DFT results

Formula & Symmetry & Functional & Remark & Mixing enthalpy with respect to R$\bar{3}$m Ba$_{3}$V$_{2}$O$_{8}$ and R$\bar{3}$m Sr$_{3}$V$_{2}$O$_{8}$ [meV atom⁻¹] \\
\hline
BaSr$_{2}$V$_{2}$O$_{8}$ (barium strontium vanadium oxide) & R3m & WC & doubtful: it includes the strain energy of another functional's geometry & 18.13 \\